First-principles data

According to DFT-PBEsol, Pd2Ge (P63/mmc, #194) has a cell volume per atom of 14.6 A^3/atom. According to MACE-MPA-0 (machine-learned potential), SnHf2Ba3O9 (P-3m1, #164) has a compression modulus of 150 GPa. At the PET-MAD-S 1.6 (machine-learned potential) level, ScBN2 (R3m) shows an elastic tensor component C11 of -2666 GPa, an elastic tensor component C12 of 2974 GPa, an elastic tensor component C13 of 129.6 GPa, an elastic tensor component C33 of 522.4 GPa and an elastic tensor component C44 of -807.7 GPa. At the DFT (r2SCAN) level, MoHfSi4 (Cmme, #67) (on the lattice of WMoSi4) (remark: doubtful) shows an average DOS within approximately ±0.4 eV of the Fermi level of 0.273 states/eV per atom. According to DFT (LDA), GaScO3 (R32, #155) (on the lattice of ScInO3) has a calculated energy gap of 2.76 eV. At the PET-OMat-S (machine-learned potential) level, PbGeSi2O8 (P3m1) shows a lowest optical phonon frequency at Γ (imaginary shown as negative) of -183.3 cm⁻¹. According to DFT-PBE, InAu2 (Amm2, #38) has a cell volume per atom of 20.2 A^3/atom. According to DFT-PBE, ordered Ba0.5Sr0.5Ge3 (Fm-3m, #225) has a heat of formation of -0.08 eV/atom.